First-principles data

| Compound | Symmetry | System | Functional | BEEF-vdW formation energy [eV per atom] | BEEF-vdW ensemble spread in E_form [eV per atom] | Ensemble spread of the energy of decomposition into competing phases [meV/atom] | Ensemble fraction with E < E(competing-phase mixture) [%] |
|---|---|---|---|---|---|---|---|
| Li2CuTaTe4 | P-42m | compare: mixture | BEEF-vdW | -0.540 | 0.082 | 42 | 29 |
| primitive tetragonal YRh₄B₄ | - | compare: mixture | BEEF-vdW | -0.567 | 0.087 | 35 | 44 |
| LiSr₂Ge₆ | Amm2, orthorhombic | compare: mixture | BEEF-vdW | -0.263 | 0.082 | 33 | 0.00 |
| BaSiC | P2, monoclinic | compare: mixture | BEEF-vdW | -0.193 | 0.095 | 97 | 12 |